First-principles data

According to r²SCAN+rVV10, AlHMe2 adsorbed on bare Mo(110) (non-dissociative adsorption, θ = 0.89 nm⁻²) (remark: partly dissociated, with a bond stretched by over 18%; at best metastable, as a reacted form is lower in r2SCAN+rVV10) has a shortest bond from adsorbate Al to surface Mo of 2.66 Å, a shortest bond from adsorbate C to surface Mo of 2.33 Å, a shortest bond from adsorbate H to surface Mo of 1.82 Å, a largest change in Al-C bond length on adsorption of 0.472 Å, a largest change in Al-H bond length on adsorption of 0.230 Å and a largest change in C-H bond length on adsorption of 0.048 Å.